First-principles data

Zr5Te4 (I4/m, no. 87) by r2SCAN -> bulk modulus 72 GPa